DFT results

Formula	Case	Functional	Remark	Cleavage energy E_cl [J/m^2]
orthorhombic GeSe	2D sheet, 2 layers	rev-vdW-DF2	doubtful	0.5